Simulation summary

Formula  System  Theory  Remark  Desorption energy E<sub>des</sub> of the volatile product [eV]
α-cristobalite SiO<sub>2</sub>(101) with a surface Cl concentration of 4.9 × 10¹⁴ atoms/cm²  etch step (*O)3SiCl + HCl(g) + H2O(g) → (*O)2SiCl2 + *OH + H2O(g) (HCl breaking the Si-O back bond, with H2O as the proton's relay), 1.63 nm² surface cell  HSE06-D3(BJ)//r2SCAN+rVV10  not checked against measurements; a better way to the gas may need less  0.39